Compound  Symmetry  Case  Functional  Remark  Result
AuGeBi  P3m1  -  WC  -  E_form 0.10 eV atom⁻¹
monoclinic InAl2NAs2  Cm  P = 8 GPa  DFT-PBEsol  -  min. optical phonon freq. at Γ (imag. as negative) 49.34 1/cm
monoclinic Sr2La2O2S3  C2/m  -  DFT-PBEsol  -  static εr 12.9
ScPt2Zn  I4/mmm  -  HSE12s  -  average DOS within approximately ±0.2 eV of the Fermi level 0.239 states/eV per atom; mean magnitude of the group velocity on the Fermi surface 9.057 10⁵ m/s
tetragonal TaVMoRu  P4mm  +1.5% isotropic strain within the (100) plane  PET-MAD-S 1.6 (machine-learned potential)  -  volume per atom 15.4 Å³ per atom
monoclinic K2CuF2Br2  C2/m  -  DFT-r2SCAN  doubtful  average electron effective mass 3.70 m_0
orthorhombic Al4NP3  Amm2  P = 4 GPa  HSE03  -  calculated band gap 0.22 eV
tetragonal Hf3Cu2  I4/mmm  P = 4 GPa  DFT-r2SCAN  without LO-TO splitting  highest Γ-point phonon frequency 191 1/cm